First-principles data

Task: estimate the optB88-vdW//r²SCAN+rVV10 result for the reaction O-H* + HfCp(NMe2)3 → O-Hf(NMe2)3* + CpH (with further changes of bonds; HfCp(NMe2)3 = (cyclopentadienyl)tris(dimethylamido)hafnium) on α-cristobalite SiO2(101) with 4.9 single silanols per nm² (1.63 nm² cell) (remark: not checked against measurements; other bonds change too).
Answer: reaction energy including product desorption, relative to the separated reactants -2.26 eV

Q: What does r²SCAN+rVV10 give for the reaction LaCp3 → C15H14La* + H* (by C-H scission; LaCp3 = tris(cyclopentadienyl)lanthanum) at a full inhibitor layer of (dimethylamino)trimethylsilane (bound by SiMe3(NMe2) → SiC5H14N* + ½ H2; 2.0 per nm²), less one molecule per cell, on bare W(110) surface (supercell area of 1.48 nm²) (remark: not checked against measurements)?
A: The reaction energy before product desorption, relative to the separated reactants is -3.57 eV.

Task: estimate the rev-vdW-DF2//r²SCAN+rVV10 result for the reaction O-H* + Hf(NMe2)4 → O-Hf(NMe2)3* + HNMe2 (Hf(NMe2)4 = tetrakis(dimethylamido)hafnium) at a full inhibitor layer of dichlorodimethylsilane (bound by SiMe2Cl2 + H* → SiC2H6Cl* + HCl; 3.3 per nm²) on amorphous HfO2 with 6.7 OH/nm² (supercell area of 1.19 nm²) (remark: not checked against measurements; a surface atom is drawn up, over an unknown barrier; one patch of a glass that a learned potential made).
Answer: reaction energy before product desorption, relative to the separated reactants 0.93 eV and reaction energy including product desorption, relative to the separated reactants 1.22 eV

Task: estimate the HSE06-D3(BJ)//r²SCAN+rVV10 result for the reaction O-H* + Ru(tmm)(CO)3 → O-Ru(CO)3(tmm·H)* (Ru(tmm)(CO)3 = tricarbonyl(trimethylenemethane)ruthenium) on Si(100)-2×1 fully covered by H–Si–Si–OH dimers with the same orientation along the row (supercell area of 1.18 nm²) (remark: not checked against measurements).
Answer: reaction energy before product desorption, relative to the separated reactants -0.56 eV

Q: What does rev-vdW-DF2//r²SCAN+rVV10 give for the reaction MoCl5 → MoCl4* + Cl* at a full inhibitor layer of (dimethylamino)trimethylsilane (bound by SiMe3(NMe2) → SiC5H14N* + ½ H2; 1.9 per nm²) on bare Cu(110) surface (supercell area of 1.08 nm²) (remark: not checked against measurements; the inhibitors move aside, over an unknown barrier)?
A: The reaction energy before product desorption, relative to the separated reactants is -2.94 eV.

Task: estimate the rev-vdW-DF2//r²SCAN+rVV10 result for the reaction [C8H17S]* + MoO2Cl2 → Cl* + [C8H17S]MoO2Cl* at a full inhibitor layer of 1-octanethiol (bound by OctSH → C8H17S* + ½ H2; 5.6 per nm²), less one molecule per cell, on clean TiN(100) (supercell area of 1.78 nm²) (remark: not checked against measurements; other bonds change too; the reference layer relaxed to a lower form).
Answer: reaction energy including product desorption, relative to the separated reactants 0.60 eV

Q: What does RPBE//r²SCAN+rVV10 give for the reaction Co(CO)3(NO) → Co(CO)3* + NO* on bare Ru(0001) (1.01 nm² cell) (remark: not checked against measurements)?
A: The reaction energy before product desorption, relative to the separated reactants is -1.57 eV.

Q: What does rev-vdW-DF2//r²SCAN+rVV10 give for the reaction SiMe3(NMe2) → C5H14NSi* + H* (by C-H scission; SiMe3(NMe2) = (dimethylamino)trimethylsilane) on bare Ta(110) (1.23 nm² cell) (remark: not checked against measurements)?
A: The ΔE_rxn (separated reactants → adsorbed products, surface annealed) is -2.35 eV.

Q: What does r²SCAN+rVV10 give for the reaction O-H* + Hf(NMe2)4 → O-Hf(NMe2)3* + HNMe2 (Hf(NMe2)4 = tetrakis(dimethylamido)hafnium) at a full inhibitor layer of bis(dimethylamino)dimethylsilane (bound by SiMe2(NMe2)2 + H* → SiC4H12N* + C2H7N; 2.0 per nm²), less one molecule per cell, on amorphous MoO3, OH coverage 4.1 nm⁻² (native MoOx model) (supercell area of 1.46 nm²) (remark: not checked against measurements; its electronic state is in doubt; one patch of a glass that a learned potential made)?
A: The reaction energy including product desorption, relative to the separated reactants is -2.09 eV.

Q: What does optB88-vdW//r²SCAN+rVV10 give for the reaction MoOCl4 → MoOCl3* + Cl* (opening one of the surface's Si-Ge bonds) on Si0.5Ge0.5(100)(2×1) at 1 ML H coverage (one H on each dimer atom) (supercell area of 1.22 nm²) (remark: not checked against measurements; one random arrangement of the alloy; other bonds change too)?
A: The reaction energy before product desorption, relative to the separated reactants is -0.91 eV.

Task: estimate the optB88-vdW//r²SCAN+rVV10 result for the reaction [C3H9O3Si]* + HfCl4 → Cl* + [C3H9O3Si]HfCl3* at a full inhibitor layer of trimethoxy(propyl)silane (bound by Si(nPr)(OMe)3 → SiC6H15O3* + ½ H2; 1.4 per nm²), less one molecule per cell, on bare Co(0001) (1.47 nm² cell) (remark: not checked against measurements).
Answer: reaction energy before product desorption, relative to the separated reactants -2.58 eV

Task: estimate the rev-vdW-DF2//r²SCAN+rVV10 result for the reaction [C6H6N]* + HfCl4 → Cl* + [C6H6N]HfCl3 at a full inhibitor layer of aniline (bound by aniline → C6H6N* + H*; 2.7 per nm²) on bare amorphous Al2O3 (1.11 nm² cell) (remark: not checked against measurements; one patch of a glass that a learned potential made).
Answer: reaction energy including product desorption, relative to the separated reactants 0.28 eV

Task: estimate the rev-vdW-DF2//r²SCAN+rVV10 result for the reaction Hf(NEtMe)4 → C12H31HfN4* + H* (by C-H scission; Hf(NEtMe)4 = tetrakis(ethylmethylamido)hafnium) on bare TiC(100) (1.21 nm² cell) (remark: not checked against measurements).
Answer: reaction energy before product desorption, relative to the separated reactants -1.76 eV

Task: estimate the rev-vdW-DF2//r²SCAN+rVV10 result for the reaction C4H9S* → C4H9* + S* at a full inhibitor layer of butanethiol (bound by BuSH + OH* → C4H9S* + H2O; 3.8 per nm²) on OH-terminated disordered RuO2 layer on Ru(0001) at 3.8 OH/nm², modelling native ruthenium oxide (supercell area of 1.57 nm²) (remark: r2SCAN+rVV10 missed its lab check on layers' densities and losses; a structure isn't fully relaxed; its electronic state is in doubt; one patch of a glass that a learned potential made; the products may lie far above their lowest places).
Answer: ΔE_r (products adsorbed on the surface) 1.32 eV

Q: What does r²SCAN+rVV10 give for the reaction MoO2Cl2 → MoO2Cl* + Cl* at a full inhibitor layer of aniline (bound by aniline → C6H6N* + H*; 3.6 per nm²) on clean CoSi2(111) terminated by a Si-Co-Si trilayer (supercell area of 1.10 nm²) (remark: not checked against measurements; the inhibitors move aside, over an unknown barrier)?
A: The reaction energy before product desorption, relative to the separated reactants is -2.16 eV.

Q: What does HSE06-D3(BJ)//r²SCAN+rVV10 give for the reaction N-H* + Mn(iPr-amd)2 → N-Mn(iPr-amd)* + HiPr-amd (Mn(iPr-amd)2 = bis(N,N'-diisopropylacetamidinato)manganese) on amorphous Si3N4 with 4.3×10¹⁴ cm⁻² NH2 and 4.3×10¹⁴ cm⁻² NH (supercell area of 2.33 nm²) (remark: not checked against measurements; its edge-sharing tetrahedra may be unusually reactive; one patch of a glass that a learned potential made; the slab has a lower form)?
A: The reaction energy before product desorption, relative to the separated reactants is -1.50 eV, the reaction energy including product desorption, relative to the separated reactants is -0.14 eV, the energy of the separated products relative to the separated reactants, with surface annealing is -0.25 eV and the product desorption energy is 1.37 eV.

Task: estimate the r²SCAN+rVV10 result for the reaction Mo(PhEt)2 → Mo(PhEt)* + PhEt (Mo(PhEt)2 = bis(ethylbenzene)molybdenum) on a-WO3 surface (4.1 OH nm⁻²) representing the native oxide of tungsten (supercell area of 1.46 nm²) (remark: not checked against measurements; one patch of a glass that a learned potential made).
Answer: reaction energy including product desorption, relative to the separated reactants -0.77 eV

Q: What does r²SCAN+rVV10 give for the reaction Ru(acac)2(CO)2 → C12H13O6Ru* + H* (by C-H scission; Ru(acac)2(CO)2 = bis(acetylacetonato)dicarbonylruthenium) on bare Mo(110) (1.54 nm² cell) (remark: not checked against measurements)?
A: The ΔE_rxn (separated reactants → adsorbed products, surface annealed) is -6.71 eV.